{"compound": "Zr3CN2", "space_group": "C2/m", "system": "C2/m order with 44% unlike pairs", "method": "DFT (r2SCAN)", "density of electronic states g(E) within roughly 0.4 eV on either side of the Fermi level [states/eV per atom]": 0.272}